Computed values

| Formula | Symmetry | Case | Method | Film RI at 300 nm | Imaginary part of the film's refractive index at 300 nm |
|---|---|---|---|---|---|
| PrRe2Al2C | P4/mmm | gap: HSE06, wavelength: 300, period: 100, width: 30, height: 150 | r2SCAN, with independent particles | 2.22 | 2.14 |